PBEsol on HSE06 geometries gives Mg on C's site next to O on C's site in C [Fd-3m] (charge 0, spin 1, about Cs symmetry, nucleus: C with 3 C at 1.49 to 1.50 Å and 1 Mg at 2.01 Å, 4.31 Å from the atom with the most spin) (remark: the ground state is unsure) an isotropic ¹³C hyperfine coupling constant of 38.0 MHz, a dipolar part of the ¹³C hyperfine interaction, (A∥ − A_iso)/2 of 20.4 MHz and a spin density integrated over the atom's Voronoi cell of 0.349 electrons.